GGA-PBEsol predicts that a 2D slab of MnBi₂Te₄ (isotropic in-plane strain of +6%) has an ionization potential of 5.05 eV. vdW-DF-C09 gives a 2D slab of InSe (isotropic in-plane strain of +4.8%) an ionization potential of 5.81 eV.